DFT results

crystal, space group, method, result
Zn2ZrMg, P4/mmm, r2SCAN, mean Bader charge (Mg) 1.51 e; mean Bader charge (Zr) 1.17 e; mean Bader charge (Zn) -1.34 e
ScRh3Al2, P4/mmm, r2SCAN, mean Bader charge (Sc) 1.55 e; mean Bader charge (Rh) -1.83 e; mean Bader charge (Al) 1.97 e
hcp Tm, P63/mmc, r2SCAN, mean Bader charge (Tm) 0.04 e
PuScBa2S6, P2_1/c, r2SCAN+rVV10, mean Bader charge (Ba) 1.52 e; mean Bader charge (Sc) 1.87 e; mean Bader charge (Pu) 1.95 e; mean Bader charge (S) -1.14 e
Ta3LaBa3O12, R3m, r2SCAN, mean Bader charge (Ba) 1.59 e; mean Bader charge (La) 2.22 e; mean Bader charge (Ta) 2.95 e; mean Bader charge (O) -1.32 e
WCr5Ir6, P2/m, r2SCAN, mean Bader charge (W) 1.04 e; mean Bader charge (Cr) 0.95 e; mean Bader charge (Ir) -0.97 e
Mg2FeH6, Fm-3m, r2SCAN, mean Bader charge (Mg) 1.70 e; mean Bader charge (Fe) 0.04 e; mean Bader charge (H) -0.57 e
cubic SnCa2, Fm-3m, r2SCAN, mean Bader charge (Ca) 1.35 e; mean Bader charge (Sn) -2.70 e
Sc6HfZr3, P21/m, r2SCAN, mean Bader charge (Sc) 0.96 e; mean Bader charge (Hf) -1.82 e; mean Bader charge (Zr) -1.31 e
ZnBa2GeO, P2_1/m, r2SCAN+rVV10, mean Bader charge (Ba) 1.33 e; mean Bader charge (Zn) 0.17 e; mean Bader charge (Ge) -1.43 e; mean Bader charge (O) -1.41 e
Zn15Au2Zr2, R-3m, r2SCAN, mean Bader charge (Zr) 1.51 e; mean Bader charge (Au) -0.90 e; mean Bader charge (Zn) -0.08 e
Pt2PdNi, R-3m, r2SCAN, mean Bader charge (Ni) 0.48 e; mean Bader charge (Pd) 0.04 e; mean Bader charge (Pt) -0.26 e
SrMoSiO5, C2/c, r2SCAN+U, mean Bader charge (Sr) 1.66 e; mean Bader charge (Mo) 2.40 e; mean Bader charge (Si) 3.31 e; mean Bader charge (O) -1.47 e
C6H8Cl4N4Pt, C2/c, r2SCAN+rVV10, mean Bader charge (Pt) 1.23 e; mean Bader charge (C) 0.64 e; mean Bader charge (N) -1.29 e; mean Bader charge (H) 0.25 e; mean Bader charge (Cl) -0.47 e
RbErBeSe3, Cmcm, r2SCAN+rVV10, mean Bader charge (Rb) 0.82 e; mean Bader charge (Er) 1.89 e; mean Bader charge (Be) 1.62 e; mean Bader charge (Se) -1.45 e
InPd2RhBa8, P2/m, r2SCAN, mean Bader charge (Ba) 0.93 e; mean Bader charge (Rh) -1.95 e; mean Bader charge (Pd) -1.75 e; mean Bader charge (In) -2.01 e
SrCaZr8P12O48, P-1, r2SCAN, mean Bader charge (Sr) 1.73 e; mean Bader charge (Ca) 1.72 e; mean Bader charge (Zr) 2.82 e; mean Bader charge (P) 3.91 e; mean Bader charge (O) -1.52 e
InZnRhSr, R3m, r2SCAN, mean Bader charge (Sr) 1.37 e; mean Bader charge (Rh) -1.17 e; mean Bader charge (Zn) -0.05 e; mean Bader charge (In) -0.15 e
Cr2Ca2O7, C2/m, r2SCAN+U, mean Bader charge (Ca) 1.65 e; mean Bader charge (Cr) 2.13 e; mean Bader charge (O) -1.08 e
Pd15Hf4Mg, P4/mmm, r2SCAN, mean Bader charge (Mg) 1.60 e; mean Bader charge (Hf) 1.84 e; mean Bader charge (Pd) -0.60 e
Ca2YCu4Ge4, Immm, r2SCAN, mean Bader charge (Ca) 1.35 e; mean Bader charge (Y) 1.69 e; mean Bader charge (Cu) -0.20 e; mean Bader charge (Ge) -0.90 e
Au2Sr6S, Pnnm, r2SCAN, mean Bader charge (Sr) 1.08 e; mean Bader charge (Au) -2.42 e; mean Bader charge (S) -1.67 e
Ca7SiN6, Pbcn, r2SCAN, mean Bader charge (Ca) 1.40 e; mean Bader charge (Si) 3.06 e; mean Bader charge (N) -2.15 e
Ag2ScY2, P4/mbm, r2SCAN, mean Bader charge (Y) 1.53 e; mean Bader charge (Sc) 0.84 e; mean Bader charge (Ag) -1.95 e